ordered PbCdSnTe0.5Se2.5 (Cm) by PET-OMat-S (machine-learned potential) -> Voigt–Reuss–Hill shear modulus 16.69 GPa, Young's modulus (Voigt–Reuss–Hill average) 43.53 GPa, ω_max(Γ) of the simulation cell 141.8 cm⁻¹, enthalpy of mixing ΔH_mix from the Cm end members PbCdSnTe3 and PbCdSnSe3 0.036 meV atom⁻¹, Voigt-Reuss-Hill Poisson ratio ν_VRH 0.304, longitudinal wave velocity of the polycrystalline aggregate 2.941 km s⁻¹
Cr1 N2 Ti1 (P4/mmm) by SevenNet-0 (machine-learned potential) -> Voigt–Reuss–Hill shear modulus 88.36 GPa, Young's modulus (Voigt–Reuss–Hill average) 242.7 GPa, elastic stiffness constant C11 417.5 GPa, elastic stiffness constant C12 324.9 GPa, elastic stiffness constant C13 194.2 GPa, elastic stiffness constant C33 614.7 GPa
Nb1 Si4 Ti1 (Amm2) by PET-MAD-S 1.6 (machine-learned potential) -> Voigt–Reuss–Hill shear modulus 94.18 GPa, Young's modulus (Voigt–Reuss–Hill average) 230.7 GPa
ordered Hf0.5Zr0.5Br4 (P2) by PET-MAD-S 1.6+D3(BJ) (machine-learned potential) -> Voigt–Reuss–Hill shear modulus 7.96 GPa, Young's modulus (Voigt–Reuss–Hill average) 19.72 GPa, ω_max(Γ) of the simulation cell 278.8 cm⁻¹, Voigt-Reuss-Hill Poisson ratio ν_VRH 0.239
N1 Na3 O6 P2 (Imm2) by DFT (PBEsol) -> Voigt–Reuss–Hill shear modulus 9.88 GPa, Young's modulus (Voigt–Reuss–Hill average) 25.96 GPa, ω_max(Γ) of the simulation cell 1313 cm⁻¹, enthalpy of mixing ΔH_mix from the Imm2 end members NaNO2 and NaPO2 1.486 meV atom⁻¹, Voigt-Reuss-Hill Poisson ratio ν_VRH 0.314, longitudinal wave velocity of the polycrystalline aggregate 4.015 km s⁻¹
SnGeSi10 (Pm) by PET-MAD-S 1.6 (machine-learned potential) -> Voigt–Reuss–Hill shear modulus 49.71 GPa, Young's modulus (Voigt–Reuss–Hill average) 123.7 GPa, ω_max(Γ) of the simulation cell 498.9 cm⁻¹, enthalpy of mixing ΔH_mix from the P21/m end members GeSi5 and SnSi5 4.963 meV atom⁻¹, Voigt-Reuss-Hill Poisson ratio ν_VRH 0.244, Vickers hardness predicted by an empirical model 7.506 GPa
Ga1 N3 Sr3 (P63/m) by DFT (PBE) -> Voigt–Reuss–Hill shear modulus 37.49 GPa, Young's modulus (Voigt–Reuss–Hill average) 93.22 GPa, elastic stiffness constant C11 106.7 GPa, elastic stiffness constant C12 27.61 GPa, elastic stiffness constant C13 40.31 GPa, elastic stiffness constant C33 117.7 GPa
La1 O8 V2 Y1 (I-4m2) by PET-OMat-S+D3(BJ) (machine-learned potential) -> Voigt–Reuss–Hill shear modulus 39.91 GPa, Young's modulus (Voigt–Reuss–Hill average) 107.8 GPa, ω_max(Γ) of the simulation cell 876.5 cm⁻¹, enthalpy of mixing ΔH_mix from the I41/amd end members YVO4 and LaVO4 15.26 meV atom⁻¹
Fe1 Ge1 Te4 Tl2 (I-42m) by SevenNet-l3i5 (machine-learned potential) -> Voigt–Reuss–Hill shear modulus 7.80 GPa, Young's modulus (Voigt–Reuss–Hill average) 20.69 GPa, elastic stiffness constant C11 27.84 GPa, elastic stiffness constant C12 18.15 GPa, elastic stiffness constant C13 11.82 GPa, elastic stiffness constant C33 40.60 GPa
Al6 Co1 Cu2 Ni1 (P3m1) by EAM (force field) -> Voigt–Reuss–Hill shear modulus 12.92 GPa, Young's modulus (Voigt–Reuss–Hill average) 36.97 GPa, elastic stiffness constant C11 107.4 GPa, elastic stiffness constant C12 97.18 GPa, elastic stiffness constant C13 64.56 GPa, elastic stiffness constant C33 130.1 GPa
O6 Sb1 Sr2 V1 (Fm-3m) by PET-OMat-S (machine-learned potential) -> Voigt–Reuss–Hill shear modulus 64.87 GPa, Young's modulus (Voigt–Reuss–Hill average) 170.2 GPa, elastic stiffness constant C11 213.0 GPa, elastic stiffness constant C12 120.3 GPa, elastic stiffness constant C44 81.30 GPa, ω_max(Γ) of the simulation cell 799.0 cm⁻¹
C2 Si1 Zr1 (P63mc) by SevenNet-0 (machine-learned potential) -> Voigt–Reuss–Hill shear modulus 61.59 GPa, Young's modulus (Voigt–Reuss–Hill average) 166.2 GPa, elastic stiffness constant C11 287.9 GPa, elastic stiffness constant C12 141.6 GPa, elastic stiffness constant C13 119.0 GPa, elastic stiffness constant C33 313.2 GPa
ordered Ba0.75Sr0.25Pb (Cm) by PET-OMat-S (machine-learned potential) -> Voigt–Reuss–Hill shear modulus 12.19 GPa, Young's modulus (Voigt–Reuss–Hill average) 31.18 GPa, ω_max(Γ) of the simulation cell 98.28 cm⁻¹, enthalpy of mixing ΔH_mix from the Cmcm end members BaPb and SrPb 7.346 meV atom⁻¹, Voigt-Reuss-Hill Poisson ratio ν_VRH 0.280, longitudinal wave velocity of the polycrystalline aggregate 2.453 km s⁻¹
Sc5Ta5Ge6 (Pm) by MACE-MPA-0 (machine-learned potential) -> Voigt–Reuss–Hill shear modulus 42.33 GPa, Young's modulus (Voigt–Reuss–Hill average) 114.5 GPa, Voigt-Reuss-Hill Poisson ratio ν_VRH 0.353
L12 PtNi3 (Pm-3m) by PET-OMat-S (machine-learned potential) -> Voigt–Reuss–Hill shear modulus 89.00 GPa, Young's modulus (Voigt–Reuss–Hill average) 233.5 GPa, elastic stiffness constant C11 284.3 GPa, elastic stiffness constant C12 168.1 GPa, elastic stiffness constant C44 118.5 GPa, Voigt-Reuss-Hill Poisson ratio ν_VRH 0.312
ordered Ge0.7Sn0.1Si0.2 (Imm2) by PET-OMat-S (machine-learned potential) -> Voigt–Reuss–Hill shear modulus 41.31 GPa, Young's modulus (Voigt–Reuss–Hill average) 100.1 GPa, ω_max(Γ) of the simulation cell 369.2 cm⁻¹, enthalpy of mixing ΔH_mix from the Cm end members Ge7Si3 and Ge7Sn3 19.48 meV atom⁻¹, Voigt-Reuss-Hill Poisson ratio ν_VRH 0.211, Vickers hardness predicted by an empirical model 6.238 GPa